First-principles data

AlPS4 (aluminum thiophosphate) (space group I-4)
functional: DFT (PBEsol)
single-crystal elastic constant C13: 23.11 GPa
single-crystal elastic constant C33: 40.57 GPa
single-crystal elastic constant C44: 26.71 GPa
polycrystalline Poisson's ratio ν (Hill average): 0.225
longitudinal wave velocity of the polycrystalline aggregate: 4.429 km s⁻¹
aggregate shear-wave velocity VS: 2.638 km s⁻¹

ZrLiNO (space group P-6m2)
functional: DFT-LDA
single-crystal elastic constant C13: 67.11 GPa
single-crystal elastic constant C33: 501.2 GPa
single-crystal elastic constant C44: 98.58 GPa
polycrystalline Poisson's ratio ν (Hill average): 0.333

MgLiRbTe2 (space group I-4m2)
functional: DFT (PBEsol)
single-crystal elastic constant C13: 10.26 GPa
single-crystal elastic constant C33: 31.48 GPa
single-crystal elastic constant C44: 6.76 GPa
polycrystalline Poisson's ratio ν (Hill average): 0.273
longitudinal wave velocity of the polycrystalline aggregate: 2.899 km s⁻¹
aggregate shear-wave velocity VS: 1.621 km s⁻¹

SnCuNi2 (space group I4/mmm)
functional: DFT (PBEsol)
single-crystal elastic constant C13: 163.2 GPa
single-crystal elastic constant C33: 201.1 GPa
single-crystal elastic constant C44: 91.02 GPa
polycrystalline Poisson's ratio ν (Hill average): 0.361
longitudinal wave velocity of the polycrystalline aggregate: 5.017 km s⁻¹
aggregate shear-wave velocity VS: 2.342 km s⁻¹

BaCuInSn (space group R3m)
functional: DFT (PBEsol)
single-crystal elastic constant C13: 31.70 GPa
single-crystal elastic constant C33: 58.76 GPa
single-crystal elastic constant C44: 26.14 GPa
unscreened plasma energy averaged over polarisation directions: 3.326 eV
basal-plane Drude plasma energy ħω_p: 3.783 eV
c-axis Drude plasma frequency: 2.139 eV

GaZnTiTa (space group I-4m2)
functional: HSE06 hybrid DFT
single-crystal elastic constant C13: 114.9 GPa
single-crystal elastic constant C33: 194.7 GPa
single-crystal elastic constant C44: 126.0 GPa
polycrystalline Poisson's ratio ν (Hill average): 0.281
longitudinal wave velocity of the polycrystalline aggregate: 5.061 km s⁻¹
aggregate shear-wave velocity VS: 2.793 km s⁻¹

ordered Ta0.5Nb0.5Mo (space group P4/mmm)
functional: DFT (PBEsol)
single-crystal elastic constant C13: 152.4 GPa
single-crystal elastic constant C33: 410.8 GPa
single-crystal elastic constant C44: 65.88 GPa
unscreened plasma energy averaged over polarisation directions: 8.119 eV
basal-plane Drude plasma energy ħω_p: 8.129 eV
c-axis Drude plasma frequency: 8.100 eV

In2BaSb (space group P4mm)
functional: DFT (PBEsol)
single-crystal elastic constant C13: 23.16 GPa
single-crystal elastic constant C33: 40.81 GPa
single-crystal elastic constant C44: 22.68 GPa
unscreened plasma energy averaged over polarisation directions: 2.931 eV
basal-plane Drude plasma energy ħω_p: 3.494 eV
c-axis Drude plasma frequency: 1.167 eV

Sr2Ba2P2O (space group I4/mmm)
functional: GAM
single-crystal elastic constant C13: 21.37 GPa
single-crystal elastic constant C33: 80.63 GPa
single-crystal elastic constant C44: 22.28 GPa
polycrystalline Poisson's ratio ν (Hill average): 0.234
longitudinal wave velocity of the polycrystalline aggregate: 4.374 km s⁻¹
aggregate shear-wave velocity VS: 2.579 km s⁻¹

Ni2SnIn (space group P4/mmm)
functional: HSE12s
single-crystal elastic constant C13: 108.4 GPa
single-crystal elastic constant C33: 187.4 GPa
single-crystal elastic constant C44: 45.71 GPa
polycrystalline Poisson's ratio ν (Hill average): 0.356
longitudinal wave velocity of the polycrystalline aggregate: 4.428 km s⁻¹
aggregate shear-wave velocity VS: 2.094 km s⁻¹

AgBaN2 (space group P4/mmm)
functional: WC
single-crystal elastic constant C13: 43.70 GPa
single-crystal elastic constant C33: 89.05 GPa
single-crystal elastic constant C44: 34.71 GPa
polycrystalline Poisson's ratio ν (Hill average): 0.353
longitudinal wave velocity of the polycrystalline aggregate: 4.242 km s⁻¹
aggregate shear-wave velocity VS: 2.023 km s⁻¹

AlCdSbSe (space group R3m)
functional: DFT (PBEsol)
single-crystal elastic constant C13: 32.38 GPa
single-crystal elastic constant C33: 95.98 GPa
single-crystal elastic constant C44: 19.14 GPa
polycrystalline Poisson's ratio ν (Hill average): 0.312
longitudinal wave velocity of the polycrystalline aggregate: 4.069 km s⁻¹
aggregate shear-wave velocity VS: 2.125 km s⁻¹

Zr2TiFe3 (space group R-3m)
functional: DFT (PBEsol)
single-crystal elastic constant C13: 112.5 GPa
single-crystal elastic constant C33: 214.1 GPa
single-crystal elastic constant C44: 39.43 GPa
largest on-site spin moment: 1.343 μB
polycrystalline Poisson's ratio ν (Hill average): 0.340
longitudinal wave velocity of the polycrystalline aggregate: 5.597 km s⁻¹

AuMoZr2 (space group P4/mmm)
functional: DFT (PBEsol)
single-crystal elastic constant C13: 121.6 GPa
single-crystal elastic constant C33: 190.8 GPa
single-crystal elastic constant C44: 36.52 GPa
unscreened plasma energy averaged over polarisation directions: 4.796 eV
basal-plane Drude plasma energy ħω_p: 4.594 eV
c-axis Drude plasma frequency: 5.178 eV

ordered Mg0.25Zn0.75Se0.75Te0.25 (space group P3m1)
functional: DFT (PBEsol)
single-crystal elastic constant C13: 34.24 GPa
single-crystal elastic constant C33: 102.2 GPa
single-crystal elastic constant C44: 17.85 GPa
polycrystalline Poisson's ratio ν (Hill average): 0.324
longitudinal wave velocity of the polycrystalline aggregate: 4.149 km s⁻¹
aggregate shear-wave velocity VS: 2.118 km s⁻¹

Li2AgAsS4 (space group I-42m)
functional: DFT (PBEsol)
single-crystal elastic constant C13: 33.74 GPa
single-crystal elastic constant C33: 45.06 GPa
single-crystal elastic constant C44: 14.87 GPa
polycrystalline Poisson's ratio ν (Hill average): 0.351
longitudinal wave velocity of the polycrystalline aggregate: 4.238 km s⁻¹
aggregate shear-wave velocity VS: 2.033 km s⁻¹